Calculated properties

Within r2SCAN's bands and phonons, by Fröhlich's formula, L21 Fe2TaAl is found to have a Fröhlich α (electron or hole, whichever is larger) with r2SCAN phonons of 0.3.
Sr12CoMo11O48 (C2) was studied in r2SCAN+U, where its ρ_calc equals 4.65 g/cm^3.
Within r2SCAN+rVV10, hexagonal Mg2BN2Cl (No. 187) is found to have a ρ_calc of 2.29 g/cm^3, a formation energy ΔE_cp relative to the most competing phases of 69 meV atom⁻¹ and a cohesive energy (E_coh) of 4.84 eV/atom. As measured, Mg2BN2Cl (orthorhombic) has a density of 2.385 g/cm³ (powder, X-ray density).
Within r2SCAN meta-GGA, AgHg2InS4 (I-42m) is found to have a volume per atom of 25.3 A^3/atom.
Within r2SCAN+rVV10, orthorhombic Sr3Pd (No. 62) is found to have an area-averaged γ of the equilibrium crystal shape (ECS) of 0.54 J/m2, an area fraction of the dominant facet family in the Wulff shape of 27 %, a degree of flatness of the equilibrium particle shape of 1.15, an elongation ratio of the Wulff shape of 1.17, a Wadell sphericity of the Wulff polyhedron of 0.95 and an energy of formation for a particle 5 nanometres in size of -0.161 eV/atom.
Within r2SCAN, without spin-orbit coupling, over all directions, tetragonal NaAlSiSe4 (No. 82) is found to have an effective mass of electrons of 0.77 m_e.
Within r2SCAN+rVV10, CsHf4N5 (P63/mmc) is found to have a shear modulus G of 102 GPa and an elastic modulus of 255 GPa.
rhombohedral B6TeO12 (No. 148) was studied in r2SCAN meta-GGA, where its ρ_calc equals 2.76 g/cm^3, its formation energy ΔE_cp relative to the most competing phases equals 27 meV atom⁻¹ and its cohesive energy (E_coh) equals 6.05 eV/atom.
Within r2SCAN+rVV10, triclinic (H3O)Ti2O3(HF)F3·2H2O (No. 2) is found to have a magnetic moment per atom of 0.00 μ_B/atom.
a (110)-oriented monoclinic TiV2O7 surface (No. 15) was studied in r2SCAN meta-GGA, where its surface energy equals 0.27 J/m2.
Within r2SCAN meta-GGA, a neutral C vacancy in UZrC2 (I41/amd) is found to have a vacancy-induced change in total magnetic moment of 0.78 μB.
Within r2SCAN meta-GGA, rhombohedral RbHf3N4 (No. 166) is found to have a volume per atom of 13.7 A^3/atom.
Within band alignment in G0W0 (on r2SCAN's bands), the (110) surface of HgCd2Se2S (Cmc21) is found to have an E_vac − E_VBM (G0W0, lowest-energy surface) of 6.60 eV and an electron affinity χ at the G_0W_0 level of 5.32 eV.
monoclinic V5O9 (No. 15) was studied in r2SCAN meta-GGA, where its ρ_calc equals 4.39 g/cm^3, its formation energy ΔE_cp relative to the most competing phases equals 77 meV atom⁻¹, its cohesive energy (E_coh) equals 6.09 eV/atom and its electronic DOS g(E_F) equals 0.19 per eV per atom.
Within HSE06 hybrid DFT, GaGeS (R-3m) is found to have a theoretical bandgap of 0.69 eV.
Within DFT (PBEsol), tetragonal Ir3Si (No. 140) is found to have a shear modulus G of 128 GPa and an elastic modulus of 341 GPa.
Within HSE06 hybrid DFT, trigonal ordered Ge0.25Si0.75 (No. 164) is found to have a theoretical bandgap of 0.41 eV.
Within HSE06 hybrid DFT, tetragonal CsBO2 (No. 92) is found to have a theoretical bandgap of 5.22 eV.
tetragonal Li3NbO4 (No. 121) was studied in HSE06 hybrid DFT, where its theoretical bandgap equals 6.98 eV.
Within r2SCAN meta-GGA, GaHf6N3 (P21/m) is found to have a ρ_calc of 12.85 g/cm^3, a formation energy ΔE_cp relative to the most competing phases of 104 meV atom⁻¹, a cohesive energy (E_coh) of 6.80 eV/atom and an electronic DOS g(E_F) of 0.44 per eV per atom.
Within r2SCAN+rVV10, tetragonal Bi2OSe2 (No. 129) is found to have a bulk modulus of 65 GPa.
trigonal KCa4Hg2TlC16 (No. 156) was studied in r2SCAN+rVV10, where its volume per atom equals 16.5 A^3/atom.
The (010) surface of Zn2BPN4 (Pc) was studied in r2SCAN meta-GGA, where its VBM depth below vacuum equals 5.81 eV.
Within r2SCAN+U, perovskite CdVO3 (No. 62) is found to have a formation energy per atom of -2.02 eV/atom.